DFT results

| compound | space group | case | functional | remark | result |
|---|---|---|---|---|---|
| HZO | Pc | (010) facet, t_film = 15.1 Å | SCAN | doubtful: it includes the strain energy of another functional's geometry | surface energy 2.07 J/m² |
| Nb2MoWS4Se4 | Pm | - | LDA | - | density of states within about 0.4 eV of the Fermi level 0.507 states/eV per atom |
| TiTaSi4 | C2/m | (110) surface, 6.8 Å film | r²SCAN | - | density of states within about 0.2 eV of the Fermi level 0.584 states/eV per atom |
| NiCu | - | (101)-cut slab, film thickness ~8 Å, {111}-oriented with respect to the parent cubic axes | LDA | - | work function 5.39 eV |
| MgCdZnS₂O | Cmc2₁ | - | PBE+D3(BJ) | - | mean electron mass 0.19 electron masses |
| SnGeO₄ | P2₁/c | (010) facet, t_film = 9.4 Å | GGA-PBE | - | surface energy 0.87 J/m² |
| tantalum pentoxide | Pmmn | (010) facet, t_film = 13.0 Å | r²SCAN | - | ionization potential 5.88 eV |
| WMoSi₄ | C2/m | (100) facet, t_film = 11.8 Å | optB88-vdW | - | work function 4.70 eV |